crystal, symmetry, system, method, remark, result
trigonal NbSnS2Se2, P-3m1, "bismuth-on-tin substitution, site fraction 1/4", r2SCAN+D3(BJ), -, "unit cell dimension a 3.617 Å; c-axis lattice parameter 12.07 Å; doped-site bond distance d_avg, averaged over the 6 nearest neighbours 2.690 Å; volume change per atom 1.718 %"
CuMn2S4, Fd-3m, -, PBEsol, -, elastic stiffness c44 46.69 GPa; highest spin moment of any atom 2.362 Bohr magnetons; Hill-averaged Poisson ratio 0.322
monoclinic MnCo2Ni12, C2/m, -, vdW-DF2, -, net magnetization 0.91 μB per atom
rhombohedral CaGe2As2, R-3m, "two-dimensional crystal, number of layers: 3", HSE06, -, valence band maximum below the vacuum level 3.76 eV
A15 Ti3Ir, -, "tungsten-on-titanium substitution, site fraction 1/24", PBEsol, -, DOS within ~0.4 eV of E_F 1.231 states/eV per atom
Mg3In2Ga, -, "(010)-oriented film, ~14 Å thick ({110} of the parent tetragonal lattice), outermost Ga replaced by Ge", PBEsol, doubtful, DOS within ~0.2 eV of E_F 0.389 states/eV per atom
monoclinic Sr4SSe3, P2/c, -, r²SCAN, -, directional harmonic mean hole mass ⟨1/m_h*⟩⁻¹ 0.495 mₑ
orthorhombic Zr3IrN, Cmcm, "neutral iridium vacancy, 30 atoms per supercell", r2SCAN+SOC, -, DOS within ~0.4 eV of E_F 0.605 states/eV per atom
Ga5N4P, R3m, "neutral Ga interstitial, 30-atom cell", r²SCAN, -, DOS within ~0.4 eV of E_F 0.100 states/eV per atom
hexagonal Al2PAs, P-6m2, "germanium-on-arsenic substitution, site fraction 1/9", HSE06, -, substitutional energy 1.42 eV
rhombohedral CoCu2Al4, R-3m, "neutral antisite aluminum on the copper sublattice, 28 atoms per supercell", PBEsol+DMFT, -, largest long-lived d-shell local moment in the paramagnetic state 0.364 Bohr magnetons; largest instantaneous d-shell magnetic moment 1.390 Bohr magnetons
orthorhombic SrCaMgPBi, Cmc21, -, PBEsol, -, E_f -0.93 eV atom⁻¹
alpha-tin, -, -, HISS, -, DOS within ~0.4 eV of E_F 0.018 states/eV per atom
cubic Ta3Sn, Pm-3n, "copper-on-tin substitution, site fraction 1/8", PBEsol, -, DOS within ~0.4 eV of E_F 1.066 states/eV per atom
tetragonal CaAl2Te4, P4/nbm, "(100) facet, 8.0 Å thick film", HSE06, -, surface energy per unit area 0.13 J/m^2
trigonal Sr3Si5, P31m, -, r²SCAN, -, unit cell dimension a 7.193 Å; c-axis lattice parameter 4.546 Å